Computed values

V2YLaO8 [I-4m2]; r2SCAN; elastic constant (C11) 221 GPa; elastic constant (C12) 42.5 GPa; elastic constant (C13) 82.0 GPa; elastic constant (C33) 304 GPa; elastic constant (C44) 41.7 GPa; elastic constant (C66) 10.6 GPa